Formula, Space group, Case, Method, Result, lab value
hexagonal Zn5Gd, #191, -, BEEF-vdW, density of states within about 0.2 eV of the Fermi energy 0.421 states/eV per atom; spin polarization P close to the Fermi level -12.90 %; maximum local spin moment 6.763 Bohr magnetons, -
hexagonal SnHgCa, #194, -, SG4, density of states within about 0.2 eV of the Fermi energy 0.367 states/eV per atom, -
tetragonal BiScCd, #129, -, SCAN, density of states within about 0.2 eV of the Fermi energy 0.443 states/eV per atom, -
cubic Cd3Nb, #221, -, r2SCAN+SOC, density of states within about 0.2 eV of the Fermi energy 0.419 states/eV per atom, -
TiCoNi2, P4/mmm, +2% biaxial strain in the (001) plane, mBEEF, density of states within about 0.2 eV of the Fermi energy 0.447 states/eV per atom; average vF 2.128 10⁵ m/s; spin polarization P close to the Fermi level -88.38 %; maximum local spin moment 1.021 Bohr magnetons; elastic strain energy 9.824 meV per atom; average in-plane stress (tensile positive) 6.061 GPa, -
rhombohedral perovskite lanthanum cobalt oxide, -, +1% biaxial strain parallel to (0001), PBEsol, density of states within about 0.2 eV of the Fermi energy 0.502 states/eV per atom; elastic strain energy 2.027 meV per atom; average in-plane stress (tensile positive) 3.322 GPa, -
monoclinic Au3Cu3Ni2, #10, in the unit cell of Pt2Cu3Au3, r²SCAN, density of states within about 0.2 eV of the Fermi energy 0.594 states/eV per atom; spin polarization P close to the Fermi level -50.47 %; maximum local spin moment 0.867 Bohr magnetons, -
orthorhombic Co2VTa3, #42, "+1.5% strain along the [001] axis, no transverse cell relaxation", PBEsol, density of states within about 0.2 eV of the Fermi energy 0.935 states/eV per atom; elastic strain energy 3.493 meV per atom; axial stress under uniaxial loading (tensile positive) 4.999 GPa, -
tetragonal CuMgLi2F6, #123, -, r2SCAN+D3(BJ), density of states within about 0.2 eV of the Fermi energy 0.113 states/eV per atom; spin polarization P close to the Fermi level -100 %; maximum local spin moment 0.773 Bohr magnetons, -
monoclinic Cr2V2C3, #12, +0.5% biaxial strain parallel to (001), r²SCAN, density of states within about 0.2 eV of the Fermi energy 0.647 states/eV per atom; elastic strain energy 0.746 meV per atom; average in-plane stress (tensile positive) 2.529 GPa, -
Hf5In2N3, R-3m, -, WC, density of states within about 0.2 eV of the Fermi energy 0.339 states/eV per atom, -
monoclinic Ni2PtCo3, #10, -, PBEsol, density of states within about 0.2 eV of the Fermi energy 1.136 states/eV per atom; spin polarization P close to the Fermi level -69.20 %; Hill shear modulus 121.4 GPa; E_VRH 311.3 GPa; maximum local spin moment 1.767 Bohr magnetons; νH 0.282, -
tetragonal In5Ta4Zn, #123, in the unit cell of ZnZr4In5, PBEsol, density of states within about 0.2 eV of the Fermi energy 0.745 states/eV per atom, -
hexagonal GaAu2Zn, #194, at 10 GPa, PBEsol, density of states within about 0.2 eV of the Fermi energy 0.185 states/eV per atom, -
TaP, Cmcm, -, AM05, density of states within about 0.2 eV of the Fermi energy 0.435 states/eV per atom; average vF 5.116 10⁵ m/s, -
hexagonal manganese disulphide, #186, -1.2% biaxial strain parallel to (0001), optB88-vdW, density of states within about 0.2 eV of the Fermi energy 0.473 states/eV per atom; spin polarization P close to the Fermi level -11.15 %; maximum local spin moment 2.765 Bohr magnetons, "unstrained MnS2 (Pa-3): ordered moment 5 μB (for Mn, 4.2 K)"